We ran HSE06 on a neutral Ga antisite on the Cu site in BaCu2GaSe4 (space group I-42m, tetragonal) (32 atoms per supercell) and found that its density of states within about 0.4 eV of the Fermi level is 0.191 states/eV per atom.

When N substituting for C (next to 1 Nb and 5 Ti) in Ti3Nb2C4 (space group C2/m) (1 in 12) is calculated with HSE06, the density of states within about 0.4 eV of the Fermi level is 0.284 states/eV per atom.

We ran optB88-vdW on a neutral Al antisite on the Ru site in RuPtAl2 (space group P4/mmm, tetragonal) (32 atoms per supercell) and found that its density of states within about 0.4 eV of the Fermi level is 0.256 states/eV per atom.

When a C substitutional on N in Ti4SnSiN2 (space group P-6m2, hexagonal) (1/8 substitution) is calculated with vdW-DF3-opt1, the density of states within about 0.4 eV of the Fermi level is 0.564 states/eV per atom.

When a neutral missing Au atom (12-fold site) in Au7AgGa2Sb2 (space group I4/mmm, tetragonal) (24 atoms per supercell) is calculated with TM, the density of states within about 0.4 eV of the Fermi level is 0.434 states/eV per atom.

When Sc2Hf2N3 (space group P-1) is calculated with r2SCAN+D3(BJ), the density of states within about 0.4 eV of the Fermi level is 0.306 states/eV per atom.

We ran PBEsol on Ca6VO8 (space group Fm-3m, cubic) and found that its density of states within about 0.4 eV of the Fermi level is 0.270 states/eV per atom, its spin polarisation near the Fermi level is 98.71 % and its largest spin moment on one atom is 0.834 μB.

We ran PBEsol on a Cu substitutional on Mn in Sc2TiMnSi2 (space group P-4m2, tetragonal) (1/4 substitution) and found that its density of states within about 0.4 eV of the Fermi level is 0.825 states/eV per atom, its spin polarisation near the Fermi level is -1.40 %, its net spin moment of the cell is 0.709 μB and its largest spin moment on one atom is 1.046 μB.

When Nb substituting for Zr (14-fold site) in Zr3MoRh2 (space group P4/mmm) (1 in 12) is calculated with HSE06, the density of states within about 0.4 eV of the Fermi level is 0.478 states/eV per atom.

When W substituting for Mo in Ti2MoSi2 (space group P4/mbm) (1 in 6) is calculated with r²SCAN, the density of states within about 0.4 eV of the Fermi level is 0.448 states/eV per atom.

When a Fe substitutional on Al in Pt2CuAl (space group P4/mmm, tetragonal) (1/8 substitution) is calculated with r²SCAN, the density of states within about 0.4 eV of the Fermi level is 0.257 states/eV per atom, the spin polarisation near the Fermi level is -16.83 %, the net spin moment of the cell is 4.405 μB and the largest spin moment on one atom is 3.557 μB.

When MnCoRh2Al4 (space group I4mm, tetragonal) is calculated with SOGGA, the density of states within about 0.4 eV of the Fermi level is 0.480 states/eV per atom, the spin polarisation near the Fermi level is -32.56 % and the largest spin moment on one atom is 1.827 μB.

We ran r²SCAN on Ti2V3Ir (space group R-3m) and found that its density of states within about 0.4 eV of the Fermi level is 0.647 states/eV per atom, its shear modulus (Hill average) is 84.25 GPa, its Young's modulus (Hill average) is 221.4 GPa, its elastic constant C11 is 283.7 GPa, its elastic constant C12 is 131.1 GPa and its elastic constant C13 is 155.6 GPa.

When L21 MnCu2Al is calculated with r2SCAN+rVV10, the density of states within about 0.4 eV of the Fermi level is 0.318 states/eV per atom, the spin polarisation near the Fermi level is -12.02 % and the largest spin moment on one atom is 3.807 μB. Experimentally, it has an ordered moment of 4 μB (Heusler, for Mn).

We ran r2SCAN+D3(BJ)-ATM on a neutral missing Nb atom (site 1 of 3) in Ta5Nb3C4 (space group Cm, monoclinic) (36 atoms per supercell) and found that its density of states within about 0.4 eV of the Fermi level is 0.365 states/eV per atom.

When a neutral Ga vacancy (2-fold site) in BaCo2Ga9 (space group P6/mmm) (24-atom cell) is calculated with HISS, the density of states within about 0.4 eV of the Fermi level is 0.296 states/eV per atom.

When CaAu2In2 (space group P-1) is calculated with PBEsol, the density of states within about 0.4 eV of the Fermi level is 0.302 states/eV per atom.

We ran TM on a Sc substitutional on La in BaLaAl2O6 (space group Fm-3m, cubic) (1/4 substitution) and found that its density of states within about 0.4 eV of the Fermi level is 0.627 states/eV per atom.

We ran PBEsol on a neutral Sc vacancy in LaScGa2 (space group P4/mmm) (32-atom cell) and found that its density of states within about 0.4 eV of the Fermi level is 0.691 states/eV per atom.

We ran HSEsol on Sn2Si4CGe5 (space group R3) and found that its density of states within about 0.4 eV of the Fermi level is 0.049 states/eV per atom.

We ran PBEsol on a neutral native O interstitial in MgIrO4 (space group P21/c, monoclinic) (24 atoms per supercell) and found that its density of states within about 0.4 eV of the Fermi level is 0.619 states/eV per atom.

When ScCu5Ga6Si (space group Cm) (close pair) is calculated with HSE06, the density of states within about 0.4 eV of the Fermi level is 0.213 states/eV per atom.

We ran MS-B86bl on Zn substituting for Mn (next to 2 Ir and 10 Mn) in Mn5Ir (space group P-62m) (1 in 30) and found that its density of states within about 0.4 eV of the Fermi level is 1.191 states/eV per atom.

When a Co substitutional on Fe (14-fold site) in NbV4Fe5 (space group P4/mmm, tetragonal) (1/20 substitution) is calculated with PBEsol, the density of states within about 0.4 eV of the Fermi level is 1.107 states/eV per atom, the spin polarisation near the Fermi level is 28.69 %, the net spin moment of the cell is 7.405 μB and the largest spin moment on one atom is 1.162 μB.

We ran PBEsol on a La substitutional on Sr in Sr2N2I (space group P-1, triclinic) (1/12 substitution) (remark: doubtful: it relaxed to a cell whose proportions differ from the given one's by over 8%) and found that its density of states within about 0.4 eV of the Fermi level is 0.369 states/eV per atom.

When Ba2Cu3NiP8 (space group P-4m2, tetragonal) is calculated with PBEsol, the density of states within about 0.4 eV of the Fermi level is 0.216 states/eV per atom and the energy of mixing from BaNi2P4 and BaCu2P4 in the I4/mmm structure is -14.76 meV/atom.

When HfZr2Ir2Cu (space group C2/m, monoclinic) is calculated with r²SCAN, the density of states within about 0.4 eV of the Fermi level is 0.597 states/eV per atom.

When a neutral Sb vacancy in Zr5Sb3S (space group P-31m) (54-atom cell) is calculated with vdW-DF-C09, the density of states within about 0.4 eV of the Fermi level is 0.599 states/eV per atom.

We ran LDA on a neutral missing Ga atom (next to 3 N) in Ga3N2P (space group P3m1, trigonal) (24 atoms per supercell) and found that its density of states within about 0.4 eV of the Fermi level is 0.296 states/eV per atom.

We ran r²SCAN on a neutral missing Al atom in MnFe2Al (space group F-43m, cubic) (32 atoms per supercell) and found that its density of states within about 0.4 eV of the Fermi level is 0.899 states/eV per atom and its spin polarisation near the Fermi level is -0.27 %.

We ran HSE06 on ScIrRh6 (space group Fm-3m, cubic) and found that its density of states within about 0.4 eV of the Fermi level is 0.609 states/eV per atom.

When a neutral missing N atom (next to 3 Cr and 3 Ti) in Ti3Cr2C2N3 (space group R-3m, rhombohedral) (40 atoms per supercell) is calculated with r²SCAN, the density of states within about 0.4 eV of the Fermi level is 0.266 states/eV per atom, the spin polarisation near the Fermi level is -12.48 %, the net spin moment of the cell is 18.95 μB and the largest spin moment on one atom is 2.369 μB.